Calculated properties

Q: What does PBE+D3(BJ) give for a neutral missing S atom in WS₂ [P6₃/mmc, hexagonal] (24-atom cell, S-rich growth conditions)?
A: The formation energy is 3.46 eV.

Q: What does PBE give for a neutral O interstitial in La3YO6 [P3m1] (30-atom cell, from the pure elements)?
A: The formation energy is 0.45 eV.

Task: estimate the vdW-DF-C09 result for a neutral Sr vacancy in Sr2InAl7 [C2] (30-atom cell, from the pure elements) (remark: doubtful: it includes the strain energy of another functional's geometry).
Answer: formation energy 3.29 eV

Task: estimate the PET-OMat-S (machine-learned potential) result for a neutral missing Si atom in 3C-SiC (54-atom cell, C-rich growth conditions).
Answer: formation energy 7.08 eV

Q: What does LDA give for a neutral missing N atom in AlN (36-atom cell, Al-rich growth conditions) (remark: doubtful: it includes the strain energy of another functional's geometry)?
A: The formation energy is 3.30 eV.

Task: estimate the WC result for a neutral Ge interstitial in Ge [P-3m1] (36-atom cell, from the pure elements) (remark: doubtful: it includes the strain energy of another functional's geometry).
Answer: formation energy 2.70 eV

Task: estimate the PBE result for a neutral Si vacancy (next to 4 Nb, 3 Sc and 2 Si) in ScNbSi2 [Pmc21] (32-atom cell, from the pure elements).
Answer: formation energy 2.33 eV

Task: estimate the r²SCAN result for a neutral O interstitial in Cu2O [Pn-3m] (24-atom cell, Cu-rich) (remark: doubtful: it includes the strain energy of another functional's geometry).
Answer: formation energy 1.27 eV

Task: estimate the PET-OMAD-S (machine-learned potential) result for a neutral Ge vacancy (site 4 of 4) in Ge4Si [P-1] (30-atom cell, Ge-rich).
Answer: formation energy 2.31 eV

Q: What does PET-OMat-S (machine-learned potential) give for a neutral Te-on-Sc antisite (12-fold site) in Sc₆GaTe₂ [P6̄2m, hexagonal] (27-atom simulation cell, with respect to the elemental phases)?
A: The formation energy is 0.18 eV.

Task: estimate the r²SCAN result for a neutral La vacancy in CaCu5-type LaNi5 [P6/mmm] (36-atom cell, La-rich) (remark: doubtful).
Answer: formation energy 4.41 eV

Q: What does PBEsol give for a neutral Al-on-Pt antisite in fluorite-type PtAl₂ (24-atom cell, Al-rich growth conditions) (remark: doubtful)?
A: The formation energy is 0.24 eV.

Task: estimate the PBE result for a neutral H interstitial in w-BN [P6₃mc, hexagonal] (36-atom cell, N-rich growth conditions).
Answer: formation energy 5.26 eV

Task: estimate the PBEsol result for a neutral Co-on-Ni antisite (next to 4 Fe and 8 Ni) in FeCoNi6 [P4/mmm] (32-atom cell, from the pure elements).
Answer: formation energy 0.02 eV

Task: estimate the PBEsol result for a neutral native P interstitial in B₂PAs [P4̄m2, tetragonal] (32-atom simulation cell, with respect to the elemental phases).
Answer: formation energy 6.01 eV

Q: What does r²SCAN give for a neutral O interstitial in NaSb [P21/c] (32-atom cell, Sb-rich)?
A: The formation energy is -2.19 eV.

Task: estimate the PBEsol result for a neutral missing Te atom (next to 3 Bi) in a sheet of GeBi₂Te₄ (28-atom simulation cell, with respect to the elemental phases).
Answer: formation energy 1.21 eV

Task: estimate the PBE+D3(BJ) result for a neutral missing Se atom (site 4 of 7) in ordered WSe₁.₇₅Te₀.₂₅ [Pm, monoclinic] (24-atom simulation cell, with respect to the elemental phases).
Answer: formation energy 3.32 eV

Task: estimate the PBE+D3(BJ) result for a neutral S-on-Se antisite in W4S7Se [P3m1] (48-atom cell, from the pure elements).
Answer: formation energy -0.69 eV

Task: estimate the PBE result for a neutral Mn-on-Ir antisite in Mn₃Ir [P6₃/mmc, hexagonal] (24-atom cell, Ir-rich growth conditions) (remark: doubtful: the run may have ended in a false, metastable or unconverged electronic or spin state).
Answer: formation energy 1.23 eV

Q: What does PBEsol give for a neutral H interstitial in ordered Ta₀.₅Nb₀.₅P [Cm, monoclinic] (36-atom simulation cell, with respect to the elemental phases)?
A: The formation energy is -0.20 eV.

Q: What does PBE+D3(BJ) give for a neutral S-on-Al antisite (next to 1 Al and 3 Se) in ordered AlSe₀.₅S₀.₅ [P6̄m2, hexagonal] (72-atom simulation cell, with respect to the elemental phases)?
A: The formation energy is 2.13 eV.

Task: estimate the PET-OMat-S (machine-learned potential) result for a neutral missing Mg atom (next to 2 Se and 2 Te) in Mg₃SeTe₂ [I4̄m2, tetragonal] (30-atom simulation cell, with respect to the elemental phases).
Answer: formation energy 3.90 eV

Task: estimate the PBEsol result for a neutral missing Ga atom (next to 1 As and 3 P) in CuPt-ordered GaP₀.₅As₀.₅ [R3m, rhombohedral] (28-atom simulation cell, with respect to the elemental phases) (remark: doubtful).
Answer: formation energy 4.03 eV

Q: What does r²SCAN give for a neutral native Ge interstitial in ordered Ge₁.₅Si₁.₅N₄ [P6̄, hexagonal] (28-atom simulation cell, with respect to the elemental phases) (remark: doubtful: it includes the strain energy of another functional's geometry)?
A: The formation energy is 5.62 eV.

Task: estimate the PET-MAD-S 1.6+D3(BJ) (machine-learned potential) result for a neutral missing Ti atom in TiS₃ [P2₁/m, monoclinic] (32-atom cell, Ti-rich growth conditions).
Answer: formation energy 7.18 eV

Task: estimate the PET-OMat-S+D3(BJ) (machine-learned potential) result for a neutral W-on-Mo antisite (site 2 of 3) in WMo₃S₆Se₂ [P3m1, trigonal] (36-atom simulation cell, with respect to the elemental phases).
Answer: formation energy 0.18 eV

Q: What does LDA give for a neutral missing Ta atom (next to 6 Se) in ordered TaSe₁.₅S₀.₅ [P3m1, trigonal] (24-atom simulation cell, with respect to the elemental phases) (remark: doubtful: it includes the strain energy of another functional's geometry)?
A: The formation energy is 3.60 eV.

Q: What does SevenNet-l3i5 (machine-learned potential) give for a neutral missing O atom (next to 1 Nb) in tetragonal perovskite KNbO₃ (30-atom simulation cell, with respect to the elemental phases)?
A: The formation energy is 4.81 eV.

Task: estimate the LAK result for a neutral missing Ge atom (site 3 of 7) in PbGe₇ [P3m1, trigonal] (32-atom cell, Pb-rich growth conditions) (remark: doubtful: it includes the strain energy of another functional's geometry).
Answer: formation energy -0.36 eV

Q: What does SevenNet-l3i5+D3(BJ) (machine-learned potential) give for a neutral Al-on-Ga antisite in ordered Ga₀.₅Al₀.₅P [P4̄m2, tetragonal] (32-atom simulation cell, with respect to the elemental phases)?
A: The formation energy is -0.38 eV.

Task: estimate the PBEsol result for a neutral missing Br atom (4-fold site) in Sc₂PBr₃ [P4/mmm, tetragonal] (24-atom simulation cell, with respect to the elemental phases) (remark: doubtful: it includes the strain energy of another functional's geometry).
Answer: formation energy 3.96 eV